First-principles data

| Formula | Symmetry | System | Functional | Lowest optical-branch frequency at the BZ center (negative for an imaginary mode) [cm-1] |
|---|---|---|---|---|
| Hf2WPd | P4/mmm | +1.5% uniaxial strain along [110] | r²SCAN | 87.68 |